compound  symmetry  method  result  measured
Be1 Mo2 O4  Fd3̄m, No. 227  DFT (r2SCAN)  largest atomic magnetic moment 0.68 Bohr magnetons; J_s 0.00 T; absolute spin polarisation at the Fermi level 0.0 %; FM stabilisation energy against the most favourable competing order -54 meV per magnetic atom  -
Ca1 Co1 N1  P4₂/mmc, No. 131  DFT (r2SCAN)  largest atomic magnetic moment 1.40 Bohr magnetons; J_s 0.00 T; FM stabilisation energy against the most favourable competing order -241 meV per magnetic atom  -
BaFe₂As₂ (barium iron arsenide)  I4/mmm, No. 139  DFT (r2SCAN)  largest atomic magnetic moment 2.91 Bohr magnetons; J_s 0.00 T; absolute spin polarisation at the Fermi level 0.0 %; FM stabilisation energy against the most favourable competing order -279 meV per magnetic atom  ordered moment 0.87 μB (for Fe)
Co3 Ti1  Fm3̄m, No. 225  DFT (r2SCAN)  largest atomic magnetic moment 2.05 Bohr magnetons; J_s 1.10 T; absolute spin polarisation at the Fermi level 42 %; FM stabilisation energy against the most favourable competing order 58 meV per magnetic atom  -
La1 Mn2 Si2 Y1  P4mm, No. 99  DFT (r2SCAN)  largest atomic magnetic moment 3.60 Bohr magnetons; J_s 0.00 T; absolute spin polarisation at the Fermi level 0.0 %; FM stabilisation energy against the most favourable competing order -186.5 meV per magnetic atom  -
Fe3AlO6  R32  r²SCAN+U  largest atomic magnetic moment 3.91 Bohr magnetons; J_s 0.00 T; FM stabilisation energy against the most favourable competing order -218 meV per magnetic atom  -
calcite-type iron(III) borate  R3̄c, No. 167  r²SCAN+U  largest atomic magnetic moment 4.05 Bohr magnetons; J_s 0.00 T; FM stabilisation energy against the most favourable competing order -111 meV per magnetic atom  ordered moment 4.7 μB (for Fe, 77 K), saturation magnetisation 0.0115 T (300 K, weak ferromagnetic moment)
Cr1 O3 V1  Cmcm, No. 63  r²SCAN+U  largest atomic magnetic moment 2.14 Bohr magnetons; J_s 0.00 T; FM stabilisation energy against the most favourable competing order -25 meV per magnetic atom  -